DFT results

We ran rev-vdW-DF2 on Rh(C2H4)2Cp adsorbed on Rh(111) and found that its d(C_ads–Rh_surf), shortest is 2.24 Å, its maximum Rh-C bond length within the adsorbate is 2.42 Å and its length of the longest C-C bond within the adsorbed species is 1.48 Å.